DFT results

hexagonal ruthenium metal (space group P63/mmc, no. 194), interstitial B paired with interstitial O, supercell size: 96 sites; r2SCAN (remark: not checked against measurements; may not be converged with the cell's size; only an order of magnitude, with no vibrational entropy); log10 of the equilibrium association constant K = [XY]/([X][Y]) in dilute solution at 100 °C (pair and free-solute concentrations per host atom): 1.7; log10 of the equilibrium association constant K = [XY]/([X][Y]) in dilute solution at 400 °C (pair and free-solute concentrations per host atom): 1.4